Computed values

Hf2CBi (R-3m, No. 166) was studied in DFT-r2SCAN, where its formation energy equals -0.61 eV per atom.